tetragonal In2GaP3 (I-4m2), -1.5% biaxial strain in the (001) plane by r²SCAN → out-of-plane strain normal to (001) 1.471 %
tetragonal ordered YSc0.5In0.5N2 (P4mm), +2% biaxial strain in the (001) plane by r²SCAN → out-of-plane strain normal to (001) -1.330 %
InAlP2 (I-42d), -1.5% biaxial strain in the (001) plane by HSE06 → out-of-plane strain normal to (001) 1.522 %
zircon lutetium vanadate, +0.8% biaxial strain in the (001) plane by HSE06 → out-of-plane strain normal to (001) -0.433 %